First-principles data

Compound; Method; Remark; Adsorption energy vs. the gas-phase atom in the incorporated or restructured geometry [eV]
a single W adatom at a B step (with a triangular microfacet) of Cu(111); r²SCAN+rVV10; "this method missed its lab check on metal adatoms; functionals disagree on its spin; one such structure, met by chance"; -5.000
lone Co adatom on Al(111) with Co substituting for one in four surface-layer atoms; PBEsol; "the same calculation in r2SCAN+rVV10 missed its lab check on metal adatoms; a lower site may have been missed; the clean slab's structure differs between functionals; the added element's arrangement is assumed; one such structure, met by chance"; -7.195
individual C atom on the (110) surface of Ag; r²SCAN+rVV10; "not checked against measurements; one such structure, met by chance"; -3.694